* Al2S3 (R-3m): r2SCAN+rVV10 total magnetic moment per atom 0.00 μB per atom
* AgCuSiTe3 (P21/m): r2SCAN+rVV10 average volume per atom 23.8 Å3/atom
* MnMoTeO6 (P21212): r2SCAN+U+rVV10 interlayer slip barrier per unit area 23.29 meV/Å^2, barrier height for layer gliding (at the higher-barrier gap where there are two) 23.29 meV/Å^2
* hcp Hf (P63/mmc), (10-10) surface: r2SCAN+rVV10 surface formation energy 2.29 J m-2
* Hf3Ge2 (110) (P4/mbm): DFT-r2SCAN workfunction 4.26 eV
* Y2MnIr3 (P63/mmc): DFT-r2SCAN total magnetic moment per atom 0.00 μB per atom
* Nb4GaC3 (10-10) (P63/mmc): DFT-r2SCAN surface formation energy 2.21 J m-2
* Sc4Sn3 (321) (I-43d): DFT-PBEsol surface formation energy 1.34 J m-2
* CaZn4O5 (P3m1): DFT-r2SCAN electron effective mass for density of states calculations 0.39 m0, density of states effective mass of holes mdh 2.65 m0, smallest vertical gap to the next band up among states near the conduction band edge 0.58 eV, effective electron mass mn* in the direction of lowest mass 0.25 m0, electron effective mass in the heaviest direction 2.79 m0, splitting between the spin-up and spin-down conduction band minima 0.00 eV
* RbScO2 (10-14) (R-3m): r2SCAN+rVV10 VBM depth below vacuum 3.74 eV
* cubic Y2O3: r2SCAN+U+rVV10 density ρ 5.06 g/cm³, E_compound − E_competing phases -544 meV/atom [expt.: density 5.03 g/cm³ (cubic, X-ray density)]
* Y2Co3Si (10-11) (R-3m): DFT-r2SCAN workfunction 2.67 eV